Calculated properties

| formula | symmetry | theory | remark | formation energy [eV/atom] |
|---|---|---|---|---|
| SnPbBa2O6 | P4/mmm, no. 123 | DFT-r2SCAN | doubtful: it includes the strain energy of another functional's geometry | -2.21 |